DFT results

Formula  Space group  Functional  Result  experimental value
Cr3NiSb4  P-3m1  r2SCAN  mean atoms-in-molecules (AIM) charge on Cr 0.72 e; mean atoms-in-molecules (AIM) charge on Ni -0.20 e; mean atoms-in-molecules (AIM) charge on Sb -0.49 e  -
NaCuZrTe2S  C2/m  r2SCAN  Cu 3d electron count per atom (filled states) 9.7; DOS-weighted average of E − EF over occupied Cu 3d states -3.18 eV; Zr 4d electron count per atom (filled states) 2.8; Te 5s electron count per atom (filled states) 1.8; DOS-weighted average of E − EF over occupied Te 5s states -11.67 eV; Te 5p electron count per atom (filled states) 4.6  -
UAs  No. 166  r2SCAN  density ρ 10.1 g cm⁻³  UAs (face-centred cubic, Fm-3m): density = 10.77 g/cm³
RhPtZnGa  No. 216  r2SCAN  D(EF) with spin-orbit interaction 0.60 per eV per atom  -